{"compound": "Ge3Si2C", "space_group": "P3m1", "system": "at 2 GPa", "method": "r2SCAN meta-GGA", "D(E) averaged from about 0.4 eV below to about 0.4 eV above EF [states/eV per atom]": 0.111}
{"compound": "niobium oxide Nb12O29", "space_group": "#12", "system": "ε_biax = -1.6% in the (100) plane", "method": "r2SCAN meta-GGA", "D(E) averaged from about 0.4 eV below to about 0.4 eV above EF [states/eV per atom]": 0.178, "energy relative to the unstrained structure [meV per atom]": 6.497, "mean biaxial stress (tension positive) [GPa]": -4.633}
{"compound": "rubidium calcium hydride RbCaH3", "space_group": "#221", "system": "under biaxial strain of +2.4% in the (001) plane, other dimensions fixed", "method": "evGW@r²SCAN", "calculated Eg (direct) [eV]": 7.427}
{"compound": "intermetallic ScPt2Ga7", "space_group": "#139", "method": "r2SCAN meta-GGA", "E_f [eV/atom]": -0.61}
{"compound": "AlGaBP3", "space_group": "#8", "method": "DFT (PBEsol)", "remark": "doubtful", "static k value": 11.6}
{"compound": "TaNb2C", "space_group": "Cmmm", "method": "r2SCAN meta-GGA", "E_f [eV/atom]": -0.36}
{"compound": "Sr2Pt4Si3", "space_group": "I-4m2", "method": "HSE06 hybrid DFT", "D(E) averaged from about 0.2 eV below to about 0.2 eV above EF [states/eV per atom]": 0.404}
{"compound": "intermetallic CuIrAl10", "space_group": "#47", "system": "applied [010]–[001] shear of +6.75%", "method": "DFT (PBEsol)", "calculated VBM–CBM gap [eV]": 0.00}
{"compound": "barium lanthanum aluminum sulfide BaLaAlS4", "space_group": "#11", "method": "r2SCAN meta-GGA", "cell length a [angstrom]": 6.688, "b-axis lattice constant [angstrom]": 6.710, "c-axis lattice parameter [angstrom]": 8.551, "theoretical density [g/cm^3]": 3.924, "average distance from each atom to its closest neighbor [angstrom]": 2.452, "conventional unit cell angle β [degrees]": 107.9}
{"compound": "intermetallic Pt3CoCu6Al2", "space_group": "#8", "method": "r2SCAN meta-GGA", "E_f [eV/atom]": -0.35}
{"compound": "calcium magnesium zinc selenide CaMgZn2Se4", "space_group": "#44", "method": "MACE-MPA-0 (machine-learned potential)", "E_f [eV/atom]": -1.05}
{"compound": "intermetallic Nb4Co3", "space_group": "#191", "method": "SOGGA", "D(E) averaged from about 0.2 eV below to about 0.2 eV above EF [states/eV per atom]": 0.955}
{"compound": "ordered In0.5Al0.5Te", "space_group": "#62", "method": "TM", "remark": "doubtful: it includes the strain energy of another functional's geometry", "E_f [eV/atom]": -0.26}
{"compound": "zirconium telluride ZrTe3", "space_group": "#63", "system": "at a pressure of 4.5 GPa", "method": "r²SCAN+D3(BJ)", "D(E) averaged from about 0.2 eV below to about 0.2 eV above EF [states/eV per atom]": 0.260}
{"compound": "hafnium zirconium titanium telluride HfZrTi2Te8", "space_group": "#10", "method": "rev-vdW-DF2", "D(E) averaged from about 0.4 eV below to about 0.4 eV above EF [states/eV per atom]": 0.445}
{"compound": "calcium ruthenium copper silicide CaRuCuSi2", "space_group": "#22", "system": "I-4m2 ordered phase", "method": "AM05", "D(E) averaged from about 0.4 eV below to about 0.4 eV above EF [states/eV per atom]": 0.547}